We ran r2SCAN on the complex formed by a Zr-on-Al substitution and a C-on-Al substitution ($\mathrm{Zr_{Al}}$–$\mathrm{C_{Al}}$) in alpha-Al$_{2}$O$_{3}$ (R-3c) (charge +2) and found that its average net Bader charge of 2 oxygen atoms at a distance of 4.3 Å from the defect centre is -1.67 e.

We ran r2SCAN on the complex formed by a Hf-on-Zr substitution and a Cl-on-O substitution ($\mathrm{Hf_{Zr}}$–$\mathrm{Cl_{O}}$) in monoclinic ZrO$_{2}$ (charge +1, on the O site with 3 Zr at 2.05 to 2.16 Å) and found that its Bader charge of one O atom 2.2 Å from the defect center (lower value of the 2 types at that distance) is -1.36 e, its Bader charge of one O atom 2.2 Å from the defect center (higher value of the 2 types at that distance) is -1.30 e, its average net Bader charge of 2 oxygen atoms at a distance of 2.3 Å from the defect centre is -1.33 e, its q$_{Bader}$(O) for one atom 2.9 Å from the defect center is -1.35 e, its q$_{Bader}$(Zr) for one atom 3.0 Å from the defect center is 2.63 e and its q$_{Bader}$(Zr) for one atom 3.1 Å from the defect center is 2.66 e.